DFT results

Q: What does PBEsol give for the band of the symmetric C-H stretch of CH3 bonded to Al (4 modes per cell) at the reacting site after the step O-SiMe3* + Al2Me6 → O-Al2Me5* + SiMe4 (earlier: SiMe3(NMe2) binds at O-H and loses NMe2 as HNMe2) on α-cristobalite SiO2(101) surface with 4.9 single silanol groups per nm² (1.6 nm² cell) (remark: not checked against measurements; the product may have lower forms)?
A: The absolute IR intensity A per cell (E-field perpendicular to the surface) is 3.9 km/mol.

Task: estimate the DD-PBE0 on HSE06 geometries result for the Ga_Al–Ge_Al pair in wurtzite aluminum nitride (charge 0, spin 1/2, about Cs symmetry, nucleus: Al with 4 N at 1.89 to 1.91 Å, 2.93 Å from the atom with the most spin, mean of 2 alike) (remark: this charge is never the stable one; the isotropic part lacks core polarization).
Answer: ²⁷Al Fermi contact coupling A_iso -10.2 MHz and axial part b of the aluminum-27 hyperfine interaction (A∥ = A_iso + 2b) 1.65 MHz

Q: What does PBEsol on rescaled r²SCAN geometries give for the Mn_Al + N_i defect complex in aluminum in Fm-3m (108-site supercell) (remark: not checked against measurements; may not be converged with the k-mesh)?
A: The E_bind for the most energetically favourable geometry found (positive if bound) is 0.067 eV.

Q: What does r²SCAN give for the 12 non-hydroxyl O atoms (those within 4 Å of the defect) at interstitial H (charge +1; as a hydroxyl; nearest metals Zn at 2.4 Å, Ga at 2.6 Å, Zn at 2.6 Å, Zn at 2.7 Å and In at 2.8 Å) in a-InGaZnO (In:Ga:Zn = 5:1:6) (remark: not checked against measurements; a learned potential made the glass; without the cell's charged background, about 0.2 eV higher per unit of positive charge)?
A: The initial-state ⟨EB(defect) − EB(no defect)⟩ for the O 1s level of the same atoms is 0.10 eV.

Task: estimate the HSE06 result for W_Ti in tetragonal lead titanate in P4mm (remark: spin-orbit coupling matters here, and is left out; a less sure level; less sure for a partly filled d or f shell; the host's gap is unsure).
Answer: (+1/0) thermodynamic transition level below the conduction band edge 0.12 eV

Task: estimate the r²SCAN on HSE06 geometries result for the La_Zr–N_O pair in monoclinic zirconia (charge +1, spin 1/2, on the O site with 3 Zr at a mean 2.09 Å, about C1 symmetry, nucleus: O with 3 Zr at 2.08 to 2.12 Å, 2.7 Å from the atom with the most spin) (remark: in a test radical the isotropic part was over 25% off the all-electron value).
Answer: a_iso(¹⁷O) -12.0 MHz and ¹⁷O anisotropic hfi parameter (A∥ − a)/2 -5.46 MHz

Q: What does PBE0-D3(BJ) on r²SCAN+rVV10 geometries give for the reaction Si-O + HBr → Si-Br + H-O of one molecule with one Si-O bond in amorphous HfSiO4 (at one 1.63 Å bond picked as typical, with the attacked Si bonded to 4 O, and the leaving O to 1 Si and 1 Hf at an angle of 137° to the bond) (remark: a learned potential made the glass)?
A: The calculated E_LUMO − E_HOMO at Γ for the starting cell without the molecule is 6.71 eV.

Task: estimate the harmonic transition-state theory on RPBE//rev-vdW-DF2 result for the reaction ZrCp2Cl* → ZrCp2* + Cl* on Si-terminated ZrSi2(021) (axes c < a < b).
Answer: log₁₀ of the forward rate constant kf (s⁻¹) at 200 °C 4.2, log₁₀ of the forward rate constant kf (s⁻¹) at 300 °C 5.7, log₁₀ of the forward rate constant kf (s⁻¹) at 400 °C 6.7 and log10 of the reverse reaction rate per site in s⁻¹ at unit coverages and 300 °C 3.3